InGa$_2$P$_3$ (space group Imm2) by DFT-r2SCAN => ε$_∞$ (r2SCAN) 9.48